When a C atom (in C2H6N; bonded to 3 H and N; one of 2 alike) of reacted Zr(NMe2)4 (split into C6H18FN3Zr (with F from the slab, with no bond to the surface) and C2H6N (on Si)) on β-Si₃N₄ (0001) covered by 6.0 F and 6.0 NH per square nanometre (θ = 0.67 nm⁻²) is calculated with PBEsol ΔSCF on r²SCAN+rVV10 geometries (remark: not checked against measurements; other products may be lower), the C 1s core-level shift (CLS) vs. gas-phase Zr(NMe2)4 C bonded to 3 H and N, mean of 8 alike atoms is -0.12 eV.